Computed values

## bare tetragonal W2N(001), of the β-Mo2N type, etch step CCl4(g) → C (on 5 W) + 4 Cl (each on 2 W) (CCl4 breaking its C-Cl bond), 1.46 nm² slab cell
r²SCAN+rVV10 results
remark: not checked against measurements; no saddle was found; the surface is metastable, as it has a lower form
activation barrier (from the start of the path): 0.00 eV